Calculated properties

ordered Mg0.5Zn2.5P2 in P-42m, #111 by PET-OMat-S (machine-learned potential) (remark: without LO-TO splitting) => highest Γ-point phonon frequency 326 cm^-1